DFT results

formula & system & theory & remark & depth of the projectile (at 210.6 fs) [Å] \\
\hline
Si(111), with one Cl on each top Si atom & one impact of a neutral 25 eV Ar atom, incident along the normal, on a line that passes 1.72 Å from Cl 2.1 Å above the top and 1.72 Å from Si at the top, slab at 0 K, depths below the host's highest atom, negative above it & r2SCAN molecular dynamics & one trajectory, not a mean & -5.10 \\